DFT results

Within ωB97M-V/C-PCM//B3LYP-D4, the aqueous cleavage of the Si-Si bond of SiF3-SiF3 (a cluster model of silicon) by HF (3 further explicit waters, etchant at 1 mol/L, associative path) (remark: this method missed its lab check) is found to have a Gibbs free energy of association of the separated reactants into the reactant complex at 25 °C of -0.7 kJ/mol, a free energy of TS1 (Si–F formation with H transfer) relative to the isolated reactants at 25 °C of 7.5 kJ/mol, a free-energy difference at 25 °C (first intermediate, an adduct, minus separated reactants) of -17.6 kJ/mol, a Gibbs free energy change at 25 °C from the separated reactants to the second intermediate, with the bond broken and a new group bonded to the central atom of 21.0 kJ/mol and a Gibbs free energy of the product complex relative to the separated reactants at 25 °C of -123.4 kJ/mol.
the reaction Ni(CO)4* → Ni(CO)3* + CO* on Ni-terminated δ-Ni2Si(100) (axes b < a < c) precovered with 13.4 Si per nm² (1.05 nm² cell) was studied in harmonic transition-state theory on optB88-vdW//rev-vdW-DF2 (remark: the same calculation in rev-vdW-DF2 missed its lab check on clean surfaces' barriers; may be too fast, as any rise to the separated fragments isn't counted), where its log10 of the reaction probability per gas-surface collision at 300 °C equals -0.1.
Within DFT-HSE06, a Cu_Ge center in argutite (germanium(IV) oxide) (charge 0, spin 3/2, about Cs symmetry, nucleus: Ge with 6 O at 1.82 to 1.97 Å, 2.95 Å from the atom with the most spin) is found to have an e²qQ/h of ⁷³Ge of 24.8 MHz, an asymmetry parameter of the electric-field-gradient (EFG) tensor of 0.13, a spin density integrated over the atom's Voronoi cell of -0.009 electrons, a s contribution to the site's PAW-sphere spin magnetisation of -0.004 electrons, a p-orbital spin population in the atom's PAW sphere of -0.007 electrons and an atomic d spin population ρ_d (PAW sphere) of -0.001 electrons.
Si-Si oxidation in SiH2(OH)-SiH3 (Si cluster model) by aqueous H2O2 + HF (3 further explicit waters, etchant at 1 mol/L, its parts already together, multistep oxidation) was studied in r2SCAN-D4/SMD//B3LYP-D4 (remark: this method missed its lab check; the change with temperature is unreliable), where its log10(k_Eyring/s⁻¹) per bond at 80 °C with 1 mol/L pre-associated etchant equals 3.5.
Within r2SCAN+rVV10, a tetragonal P4mm PbTiO3(001) slab between two Ni-terminated NiAl(001) contacts held at the same potential (16 cation planes thick, ending in TiO2 below and PbO above, CsCl-type NiAl strained to fit the film, abrupt single-domain model, polarized away from the top interface, planes counted from the interface that the polarization points away from) (remark: not checked against measurements) is found to have a mean net Bader charge on the cations of cation layer 13 of 1.43 e, a mean net Bader charge on the cations of cation layer 14 of 2.29 e, a mean net Bader charge on the cations of cation layer 15 of 1.43 e and a mean net Bader charge on the cations of cation layer 16 of 2.03 e.
Within rev-vdW-DF2, the reaction Ni(tmeda)Cl2(g) + CH3CH2OH(g) → Ni(s) + tmeda(g) + CH3CHO(g) + 2 HCl(g) (tmeda: tetramethylethylenediamine) (remark: this method missed its lab check, putting depositions too far uphill) is found to have a ΔE_rxn (electronic) of 1.53 eV, a reaction free energy at 200 °C with each gas at 1 bar of -0.37 eV, a reaction free energy at 300 °C with each gas at 1 bar of -0.69 eV and a reaction free energy at 400 °C with each gas at 1 bar of -1.01 eV.
Na-doped polar orthorhombic ZrO2 (Pca2₁) with Na on 6.25% of cation sites and charge-compensating vacancies on 4.69% of O sites (stress-free, one quasi-random Zr30Na2O61 cell) was studied in DFT-HSE06, where its mean static dielectric constant at fixed strain equals 24.9, its static dielectric constant along the long a axis at fixed strain equals 21.7, its static dielectric tensor component ε_22 at constant strain equals 24.9 and its κ along the polar axis c (static, fixed strain) equals 27.9.
The O_i–O_i center in β-trisilicon tetranitride in P6_3/m, no. 176 (net spin 1 μB at charge -1 and 0 μB at charge -2) was studied in HISS, where its mass-weighted lattice relaxation ΔQ between the -1 and -2 charge states equals 3.05 amu^½ Å and its max. atomic displacement, -1/-2 equals 0.45 Å.
the process H2O2 + GeF2(OH)(OSiH3) → GeF2(OH)(OOH) + SiH3(OH) in the aqueous phase (undissociated molecules at 1 mol/L in pure water, no explicit solvent) was studied in LC-ωPBE-D3(BJ)/SMD//B3LYP-D4 (remark: checked against only a few measurements), where its Gibbs free energy of reaction at 25 °C equals 30.2 kJ/mol.
Within PBEsol ΔSCF on HSE06 geometries, a Ge atom (bonded to 3 Si at 2.39 to 2.47 Å; 2.1 Å from the defect's centre; 7.4 Å into the Si0.75Ge0.25 from the interface) at a Ge vacancy (charge -1; spin moment 1 μB; 6.3 Å into the Si0.75Ge0.25 from the interface) in a stack of SiO2 on Si0.75Ge0.25(001) pseudomorphic to Si (remark: atoms' shifts narrowly missed their lab check; one small model of the interface; the alloy is an ordered stand-in; the mean of any spin-split line) is found to have a Ge 2p binding energy shift with respect to the same atom without the defect of -0.75 eV.
Within HSE06 on r2SCAN geometries, a Ga atom (bonded to 4 O; 3.98 Å from the defect) at an O vacancy holding one H (charge +1; as H on metal; the missing O was bonded to 1 In, 1 Ga and 1 Zn; nearest metals Ga at 1.8 Å, In at 2.1 Å, Zn at 2.3 Å, Ga at 3.1 Å and In at 3.7 Å) in a-InGaZnO (In:Ga:Zn = 3:2:1) (remark: such values missed their lab check; a learned potential made the glass) is found to have a ⁷¹Ga C_Q of -18.8 MHz.
Within harmonic transition-state theory on r2SCAN+rVV10//rev-vdW-DF2, the reaction Al(C2H5)2(Cp)* → Al(C2H5)2* + (Cp)* on Al-terminated Ni2Al3(10-11) (remark: the same calculation in rev-vdW-DF2 missed its lab check on barriers; an adsorbate's ring lies on the surface, and has nearly left its metal; the barrier may be too low, as DFT didn't follow the whole path) is found to have a lg(k_fwd/s⁻¹) at 200 °C of 9.7, a lg(k_fwd/s⁻¹) at 300 °C of 10.0 and a lg(k_fwd/s⁻¹) at 400 °C of 10.2.
An In atom (bonded to 5 O; 3.27 Å from the defect) at an O vacancy holding one H (charge -1; as H on metal; the missing O was bonded to 3 In and 1 Ga; nearest metals Ga at 1.7 Å, In at 2.0 Å, In at 2.4 Å, In at 2.7 Å and In at 2.9 Å) in amorphous In-Ga oxide (In:Ga = 1:1) was studied in HSE06 on r2SCAN geometries (remark: such values missed their lab check, which had only other elements; a learned potential made the glass; the structure isn't a minimum in HSE06; it may ionize in a larger cell; metals trap two of the electrons, and in HSE06 such forms are almost never as stable as charge +1; the sign means little, as η is near 1), where its ¹¹⁵In quadrupole coupling C_Q (eQV_zz/h) equals 203 MHz.
Within optB86b-vdW, an antiparallel bilayer of GaSe-type AlSe on SnS2 midway between AbC AccA and AbC BaaB stacking (sites lettered from the bottom, anions in capitals, strained to a common lattice) (remark: not checked against measurements; sensitive to the choice of valence shells) is found to have an energy relative to AbC AccA stacking of 18.40 meV per unit cell and an interlayer distance between facing atomic planes of 3.228 Å.
Within PBEsol ΔSCF on r2SCAN+rVV10 geometries, a surface Ti atom (bonded to H and 8 Si, and to Si of the adsorbate; level with the adsorbate-free surface's top heavy atom) beside intact adsorbed SiH2 on bare (001) surface of C54-TiSi2 (coverage 0.64 per nm²) (remark: its lab check passed, but had no case like this; the thin slab distorts; the surface is metastable, as it has a lower form; its calibration, in a metal, may not carry over) is found to have a Ti 2p3/2 BE (vs. E_F, one-point calibration to experiment) of 453.74 eV.
Within RPBE//rev-vdW-DF2, the reaction CH3CH2OH* → CH3CHOH* + H* on Rh(111) precovered with 9.9 F per nm² (1.01 nm² cell) (remark: not checked against measurements; includes a transfer of charge that depends on the cell, and is probably overstated) is found to have a Δ_rE for separately adsorbed species of -0.56 eV.
Within PBE0-D3(BJ)/SMD//B3LYP-D4, NH3 attack on an Al(OH)2(H2O)-OAl(OH)2(H2O) cluster representing Al2O3 with Al–O bond rupture in aqueous medium (3 further explicit waters, etchant at 1 mol/L, a path on which the metal first binds the new group) (remark: this method missed its lab check; includes the metal's uptake of water; the metal may hold too few waters; forms with a further bridge, which can be much lower, were left out) is found to have a Gibbs free energy of the product complex relative to the separated reactants at 25 °C of 1.9 kJ/mol.
A Ga atom (bonded to 4 O at 1.83 to 1.87 Å) (the highest in coupling of 3 such) in amorphous GaZnO_x (Ga/Zn = 1/2) (defect-free, quenched sample 5) was studied in r2SCAN with semicore states (remark: such values missed their lab check; a learned potential made the glass), where its ⁷¹Ga C_Q equals 17.5 MHz.
Within DFT-r2SCAN, an O atom (bonded to 2 In and 1 Zn; to 2 In and 2 Zn without the defect; 3.23 Å from the defect) at an O vacancy holding one H (charge +1; as H on metal; the missing O was bonded to 2 In and 2 Zn; nearest metals Zn at 1.5 Å, In at 2.2 Å, In at 2.3 Å, Zn at 2.3 Å and Zn at 3.4 Å) in a-InGaZnO (In:Ga:Zn = 3:1:1) (remark: not checked against measurements; a learned potential made the glass; without the cell's charged background, about 0.2 eV higher per unit of positive charge; with the core hole its sign may differ) is found to have an initial-state ΔBE(O 1s) vs. the O mean in the defect-free film of -0.43 eV and an initial-state oxygen 1s core-electron binding energy minus that of the same atom without the defect of -0.33 eV.
Within RPBE//rev-vdW-DF2, decomposition of adsorbed Mo(CH2CHCH2)3(CH2CHCH) to adsorbed Mo(CH2CHCH2)3 and adsorbed CH2CHCH on Mo(110) with 9.1 preadsorbed O atoms per nm² (1.75 nm² cell) is found to have an activation energy from the adsorbed reactant of 0.54 eV and an activation energy of the reverse reaction from the separately adsorbed products of 1.23 eV.
HI* → H* + I* on F-precovered Ru(0001) (11.8 F/nm²) (1.02 nm² cell) was studied in harmonic transition-state theory on optB88-vdW//rev-vdW-DF2 (remark: the same calculation in rev-vdW-DF2 missed its lab check on clean surfaces' barriers; any barrier to entering the layer is left out), where its common logarithm of the reaction probability per surface collision from the gas phase at 300 °C, layer blocking not included equals -2.6.
a single Zr dopant replacing a host atom 4.6 Å under the Ta(110) surface was studied in rev-vdW-DF2 (remark: this method missed its lab check on pure metals), where its E_sub (Zr replacing Ta, solid Zr and Ta as references) equals 0.47 eV.
Within LAK on r2SCAN geometries, an O atom (bonded to 4 Zn; 2.93 Å from the defect) at an O vacancy holding one H (charge +1; as H on metal; the missing O was bonded to 4 Zn; nearest metals Zn at 1.6 Å, Zn at 2.0 Å, Zn at 2.1 Å, Zn at 2.9 Å and Zn at 3.5 Å) in amorphous GaZnO_x (Ga/Zn = 1/5) (remark: such values missed their lab check; a learned potential made the glass) is found to have a ¹⁷O NMR quadrupolar coupling parameter C_Q of 1.48 MHz.
An O atom (neighbours Zn at 1.90 Å (which has 4 O), Ga at 1.96 Å (6 O), In at 2.09 Å (6 O)) in low-density a-InGaZnO4 (ρ = 5.53 g/cm³) (defect-free, quenched sample 7, 1 eV broadening, energy scale calibrated to ZnO's measured peak) was studied in r2SCAN with a full core hole (remark: such values missed their lab check; a learned potential made the glass), where its energy of the 5th of 5 peaks in the oxygen K-edge X-ray absorption spectrum equals 545.9 eV.